Computed values

formula, symmetry, functional, result
BaHg, No. 221, PBEsol, "logarithmic mean energy of the phonons that couple, with spin-orbit coupling 6.1 meV; London penetration depth without defects, with spin-orbit coupling 51 nm; coherence length without defects, with spin-orbit coupling 2741 nm; product of λ and the phonons' mean square energy, with spin-orbit coupling 22 meV²"
BaPb, Cmcm, PBEsol, "logarithmic mean energy of the phonons that couple, with spin-orbit coupling 6.5 meV; product of λ and the phonons' mean square energy, with spin-orbit coupling 14 meV²"